Calculations on the (0001) surface of NpCl3 [P63/m] (6.3 Å film) with DFT (r2SCAN) yield an ionisation energy of 4.78 eV.

With vdW-DF3-opt2, we obtain for an AgYBaSe3(110) slab [Cmcm] (4.0 Å thick film) an ionisation energy of 4.82 eV.

With DFT (r2SCAN), we obtain for a CrNa2F4(010) slab [P21/c] (4.7 Å thick film) an ionisation energy of 3.40 eV.

Calculations on an AgNa2Cl3(001) slab [I4/mmm] (8.3 Å thick film) with LAK yield an ionisation energy of 5.26 eV.

Calculations on an AlGaBAs3(010) slab [Cm] (5.6 Å thick film) with sX-LDA yield an ionisation energy of 5.65 eV.

With MS-B86bl, we obtain for a SnHgCa(11-20) slab [P63mc] (9.6 Å thick film) an ionisation energy of 3.41 eV.

With AM05, we obtain for a Zn2SiF8(001) slab [C2/m] (8.5 Å thick film) an ionisation energy of 8.37 eV.

With hybrid DFT (HSE06), we obtain for a NiNaO2(010) slab [P21/c] (4.5 Å thick film) an ionisation energy of 4.73 eV.

Calculations on the (100) surface of BaMoO4 [P21/m] (13.8 Å film) with DFT-PBEsol yield an ionisation energy of 6.18 eV.

With DFT-PBEsol, we obtain for a Ga2In2N3As(010) slab [Cm] (5.1 Å thick film) an ionisation energy of 5.12 eV.

With DFT (r2SCAN), we obtain for the (10-10) surface of Pb2Sn2SeTe3 [R-3m] (6.4 Å film) an ionisation energy of 4.58 eV.

Calculations on a PbSr4S5(110) slab [I4/m] (20.0 Å thick film) with BLYP yield an ionisation energy of 3.41 eV.

Calculations on an ordered In0.8Al0.2P0.4Sb0.6(100) slab [C2] (9.7 Å thick film) with DFT (r2SCAN) yield an ionisation energy of 4.54 eV.

Calculations on an ordered Mg0.5Zn0.5SiO3(001) slab [C2/c] (7.4 Å thick film) with r2SCAN+D3(BJ) yield an ionisation energy of 6.56 eV.

With rMS-RPBEl, we obtain for an ultrathin sheet of ordered Hf0.5Ti0.5SSe [Pm] (2 layers thick) an ionisation energy of 5.49 eV.

Calculations on a Pb3MgS2Se2(11-20) slab [R3m] (4.1 Å thick film) with HISS+SOC yield an ionisation energy of 5.83 eV.

Calculations on a Rb2N3I(100) slab [P4/mbm] (6.2 Å thick film) with hybrid DFT (HSE06) yield an ionisation energy of 6.03 eV.

Calculations on an Al2Ga3InAs6(100) slab [C2] (18.2 Å thick film) with hybrid DFT (HSE06) yield an ionisation energy of 5.49 eV.

With hybrid DFT (HSE06), we obtain for the (11-20) surface of CaSn2Te3 [P-3m1] (11.1 Å film) an ionisation energy of 4.42 eV.

Calculations on a UK2O4(001) slab [I4/mmm] (19.8 Å thick film) with hybrid DFT (HSE06) yield an ionisation energy of 4.80 eV.

Calculations on a (11-20) slab of InCdPSe (~8 Å thick, indexed on the ordered crystal's axes, outermost P replaced by Sb) with hybrid DFT (HSE06) yield an ionisation energy of 5.51 eV.

Calculations on the (010) surface of BaBi2O6 [Fddd] (8.1 Å film) with r2SCAN+rVV10 yield an ionisation energy of 6.67 eV.

Calculations on the (100) surface of RbNaSe [P4/nmm] (7.2 Å film) with MGGAC yield an ionisation energy of 4.07 eV.

Calculations on the (110) surface of Cd3HgS4 [Pmn21] (10.8 Å film) with HLE17 yield an ionisation energy of 7.39 eV.